First-principles data

1. MgCrAu₆ in No. 123: r²SCAN 450 nm reflectance 53 %, 550 nm reflectance 63 %, 633 nm reflectance 72 %, 650 nm reflectance 73 %
2. YCu₆Zn₆ in No. 71: r²SCAN 450 nm reflectance 59 %, 550 nm reflectance 72 %, 633 nm reflectance 76 %, 650 nm reflectance 76 %
3. CaYCu₂ in No. 123: r²SCAN 450 nm reflectance 33 %, 550 nm reflectance 43 %, 633 nm reflectance 51 %, 650 nm reflectance 55 %
4. Sc₆Mg₂CN in No. 225: r²SCAN 450 nm reflectance 43 %, 550 nm reflectance 47 %, 633 nm reflectance 45 %, 650 nm reflectance 45 %
5. IrPt₄ in No. 87: r²SCAN 450 nm reflectance 75 %, 550 nm reflectance 77 %, 633 nm reflectance 79 %, 650 nm reflectance 80 %
6. Ag₆ZnAl₅ in No. 12: r²SCAN 450 nm reflectance 73 %, 550 nm reflectance 71 %, 633 nm reflectance 69 %, 650 nm reflectance 69 %
7. Nb₃Au₂ in No. 139: r²SCAN 450 nm reflectance 52 %, 550 nm reflectance 60 %, 633 nm reflectance 65 %, 650 nm reflectance 66 %
8. V₂CoPd in No. 123: r²SCAN 450 nm reflectance 59 %, 550 nm reflectance 60 %, 633 nm reflectance 61 %, 650 nm reflectance 61 %
9. BaIn₂Bi₂ in No. 194: r2SCAN+rVV10 450 nm reflectance 54 %, 550 nm reflectance 50 %, 633 nm reflectance 47 %, 650 nm reflectance 46 %
10. Ca₂Rh₃As in No. 166: r²SCAN 450 nm reflectance 54 %, 550 nm reflectance 57 %, 633 nm reflectance 65 %, 650 nm reflectance 64 %
11. Y₂Pt₈B in No. 38: r²SCAN 450 nm reflectance 57 %, 550 nm reflectance 61 %, 633 nm reflectance 65 %, 650 nm reflectance 65 %
12. Ti₂WCu in No. 225: r²SCAN 450 nm reflectance 55 %, 550 nm reflectance 57 %, 633 nm reflectance 65 %, 650 nm reflectance 64 %
13. Mg₆Pt₅Zn in No. 10: r²SCAN 450 nm reflectance 63 %, 550 nm reflectance 67 %, 633 nm reflectance 67 %, 650 nm reflectance 67 %
14. CoGa₃ in No. 63: r²SCAN 450 nm reflectance 58 %, 550 nm reflectance 57 %, 633 nm reflectance 60 %, 650 nm reflectance 60 %
15. TiNb3N4 in Pm-3m: r²SCAN 450 nm reflectance 80 %, 550 nm reflectance 89 %, 633 nm reflectance 90 %, 650 nm reflectance 90 %
16. La₂Pd₄BiAs₃ in No. 115: r²SCAN 450 nm reflectance 45 %, 550 nm reflectance 47 %, 633 nm reflectance 46 %, 650 nm reflectance 47 %
17. MgPdZn in No. 63: r²SCAN 450 nm reflectance 55 %, 550 nm reflectance 69 %, 633 nm reflectance 77 %, 650 nm reflectance 78 %
18. LaCo₂Al₉ in No. 141: r²SCAN 450 nm reflectance 55 %, 550 nm reflectance 59 %, 633 nm reflectance 60 %, 650 nm reflectance 60 %
19. WSb2S in C2/m: r²SCAN 450 nm reflectance 46 %, 550 nm reflectance 45 %, 633 nm reflectance 46 %, 650 nm reflectance 46 %
20. YSc₂N in No. 166: r²SCAN 450 nm reflectance 36 %, 550 nm reflectance 40 %, 633 nm reflectance 50 %, 650 nm reflectance 51 %
21. YScRuPt in No. 216: r²SCAN 450 nm reflectance 39 %, 550 nm reflectance 41 %, 633 nm reflectance 56 %, 650 nm reflectance 59 %
22. Ca3Pd4In2 in C2/m: r²SCAN 450 nm reflectance 47 %, 550 nm reflectance 55 %, 633 nm reflectance 58 %, 650 nm reflectance 58 %
23. SrCuBi₂ in No. 129: r2SCAN+rVV10 450 nm reflectance 35 %, 550 nm reflectance 31 %, 633 nm reflectance 54 %, 650 nm reflectance 57 %
24. TmCu₄Al₈ in No. 139: r²SCAN 450 nm reflectance 67 %, 550 nm reflectance 65 %, 633 nm reflectance 64 %, 650 nm reflectance 64 %